Calculated properties

According to SevenNet-0 (machine-learned potential), a (100) slab of Al3P2As (Imm2, no. 44) (3.9 Å film) has a specific surface energy of 0.60 J/m2.
According to PBE, the (100) surface of TaNbN2 (Imm2) (5.9 Å film) has a specific surface energy of 2.89 J/m2.
According to PET-OMat-S (machine-learned potential), the (100) surface of ThPd2Si2 (I4/mmm) (10.4 Å film) has a specific surface energy of 1.47 J/m2.
At the SevenNet-0 (machine-learned potential) level, a (100) slab of rutile VO2 (P42/mnm, no. 136) (11.5 Å film) shows a specific surface energy of 0.64 J/m2.
At the PBE level, a (100) slab of ordered Mg0.4Zn0.6O (C2/m, no. 12) (13.6 Å film) shows a specific surface energy of 0.95 J/m2.
According to PBEsol, a (11-20) slab of CuPt-ordered In0.5Al0.5P (R3m, no. 160) (4.0 Å film) has a specific surface energy of 0.66 J/m2.
According to PBE, the (11-20) surface of CsRbClI (R3m) (5.1 Å film) has a specific surface energy of 0.12 J/m2.
According to r2SCAN, a (100) slab of WTiO4 (tungsten titanium oxide) (I-4m2, no. 119) (5.8 Å film) (remark: doubtful: it includes the strain energy of another functional's geometry) has a specific surface energy of 1.42 J/m2.